Fe2PtCu (space group P4/mmm); r²SCAN; net magnetic moment μ 1.62 μB/atom
Ba4Ti4(CN2)F22 (space group P-1); r²SCANh; net magnetic moment μ 0.00 μB/atom
CdZn2O3 (space group Cmc21); HSE06+D3; net magnetic moment μ 0.00 μB/atom
Na5Ca4As4O16F (space group I-4, no. 82); r²SCAN; net magnetic moment μ 0.00 μB/atom
AgSbTe4 (space group Cmcm, no. 63); rev-vdW-DF2; net magnetic moment μ 0.00 μB/atom
Mg2LaLi (space group Cmcm, no. 63); r²SCAN; net magnetic moment μ 0.00 μB/atom
AlBaLiTe3 (space group Cmcm, no. 63); r²SCAN; net magnetic moment μ 0.00 μB/atom
Rb2PtC2 (space group P4122); r²SCAN; net magnetic moment μ 0.00 μB/atom
Ti5K2O11 (space group C2/m, no. 12); r²SCAN+U; net magnetic moment μ 0.00 μB/atom
LaSbSiO6 (space group P-6c2, no. 188); r²SCAN; net magnetic moment μ 0.00 μB/atom
TlS (space group P63/mmc); r²SCAN+rVV10; net magnetic moment μ 0.00 μB/atom
ThHgTeO6 (space group P212121, no. 19); GGA-PBEsol; net magnetic moment μ 0.00 μB/atom
Be3P2Se2 (space group I41/amd, no. 141); r²SCAN+rVV10; net magnetic moment μ 0.00 μB/atom
BeZn2HgSe4 (space group I-4, no. 82); r²SCAN; net magnetic moment μ 0.00 μB/atom
CuOs3Y2 (space group R-3m, no. 166); r²SCAN; net magnetic moment μ 0.00 μB/atom
TlSbTeO6 (space group Imma); r²SCAN+rVV10; net magnetic moment μ 0.00 μB/atom
neodymium aluminum borate (space group R32, no. 155); r²SCAN (remark: 4f moments left out); net magnetic moment μ 0.00 μB/atom
rock-salt magnesium selenide (space group Fm-3m, no. 225); r²SCAN; net magnetic moment μ 0.00 μB/atom
Mg2Li2S3 (space group P63/mmc, no. 194); HSE06+D3; net magnetic moment μ 0.00 μB/atom
GaInSe2S (space group Cmc21, no. 36); rev-vdW-DF2; net magnetic moment μ 0.00 μB/atom
NbYN2 (space group R3m, no. 160); r²SCAN; net magnetic moment μ 0.00 μB/atom
Zr4N3 (space group P63/mmc, no. 194); GGA-PBEsol; net magnetic moment μ 0.00 μB/atom
Cu8La3Ca5O16 (space group P4/mmm, no. 123); r²SCAN; net magnetic moment μ 0.00 μB/atom
Hg2K (space group Imma, no. 74); GGA-PBEsol; net magnetic moment μ 0.00 μB/atom
NaBa6In2O6 (space group I4/mmm); r²SCAN; net magnetic moment μ 0.00 μB/atom
HgAs4 (space group P41212, no. 92); r²SCAN; net magnetic moment μ 0.00 μB/atom
ReB2-type manganese diboride (space group P63/mmc, no. 194); r²SCAN; net magnetic moment μ 0.00 μB/atom [measured: MnB2 (AlB2 type, P6/mmm): saturation moment per atom 0.0633 μB]
MgCuP7 (space group P213); r²SCAN; net magnetic moment μ 0.00 μB/atom
MoSi (space group P-6m2, no. 187); r²SCAN; net magnetic moment μ 0.00 μB/atom
NbTaAl2Na4O10 (space group Pm, no. 6); r²SCAN; net magnetic moment μ 0.00 μB/atom
Tm7S9 (space group R-3, no. 148); r²SCAN (remark: 4f moments left out); net magnetic moment μ 0.00 μB/atom
BaTeF (space group Cmce); r²SCAN; net magnetic moment μ 0.00 μB/atom